Computed values

Calculations on Hf2Ni2AlSb [I-42d] with HSE06 + spin-orbit coupling yield a thermoelectric power of the undoped crystal parallel to the a axis at 300 K of -541 μV K⁻¹, a thermoelectric power of the undoped crystal parallel to the a axis at 600 K of -279 μV K⁻¹, a thermoelectric power of the undoped crystal parallel to the a axis at 900 K of -223 μV K⁻¹, an undoped c-axis Seebeck coefficient at 300 K of -166 μV K⁻¹, an undoped c-axis Seebeck coefficient at 600 K of -292 μV K⁻¹ and an undoped c-axis Seebeck coefficient at 900 K of -265 μV K⁻¹.
Calculations on InGeTe3 [P-31m] with r²SCAN yield a CBM shift per unit temperature at 300 K excluding lattice expansion of -0.03 meV/K, a ZPR_c at fixed lattice constants of -12 meV and a CB edge energy shift ΔEc at 300 K excluding lattice expansion of -17 meV.
With HSE06 + spin-orbit coupling, we obtain for holes in the valence band of sapphire (aluminum oxide) a thermoelectric power at 600 K and a carrier density of 1e+18 cm⁻³ of 831 μV K⁻¹, a thermoelectric power at 600 K and a carrier density of 1e+19 cm⁻³ of 633 μV K⁻¹, a thermoelectric power at 600 K and a carrier density of 1e+20 cm⁻³ of 435 μV K⁻¹ and a thermoelectric power at 600 K and a carrier density of 1e+21 cm⁻³ of 242 μV K⁻¹.
Calculations on bismuth indate [R-3] with r²SCAN yield a one-dimensional rms displacement of Bi atoms at 0 K of 0.033 angstrom, a one-dimensional rms displacement of In atoms at 0 K of 0.034 angstrom and a one-dimensional rms displacement of O atoms at 0 K of 0.060 angstrom.
With HSE06 + spin-orbit coupling, we obtain for holes in the valence band of La3SbN2 [Pmmn] a thermoelectric power at 900 K and a carrier density of 1e+18 cm⁻³ of 42 μV K⁻¹, a thermoelectric power at 900 K and a carrier density of 1e+19 cm⁻³ of 157 μV K⁻¹ and a thermoelectric power at 900 K and a carrier density of 1e+20 cm⁻³ of 166 μV K⁻¹.
With r²SCAN, we obtain for DyNaS2 [R-3m] (temp. 600 K) a median vg of heat-carrying phonons along the direction of lowest κ of 2.0 km s⁻¹ and a median lifetime of the phonons responsible for heat conduction along the hardest heat-flow direction of 14 ps.
Calculations on Ba2HfZrO6 [Fm-3m] (at 300 K) with r²SCAN yield a median free path of the heat carriers of 5.4 nm, a median velocity of the phonons responsible for heat conduction of 3.0 km s⁻¹ and a median lifetime of the phonons responsible for heat conduction of 2.5 ps.
Calculations on conduction electrons in ZnZrS3O12 [R3c] with r2SCAN + spin-orbit coupling (remark: The electrons are so heavy that they may hop rather than move in bands, which the calculation assumes) yield a thermoelectric power at 900 K and a carrier density of 1e+18 cm⁻³ of -782 μV K⁻¹, a thermoelectric power at 900 K and a carrier density of 1e+19 cm⁻³ of -583 μV K⁻¹, a thermoelectric power at 900 K and a carrier density of 1e+20 cm⁻³ of -385 μV K⁻¹ and a thermoelectric power at 900 K and a carrier density of 1e+21 cm⁻³ of -184 μV K⁻¹.